Simulation summary

wurtzite GaN, point defect Na_{Ga}, charge +1, 3 unpaired electrons
functional: r2SCAN
distance from Na to N (the 3 nearest N): 2.21 Å
distance from Na to N (the 4th nearest N): 2.25 Å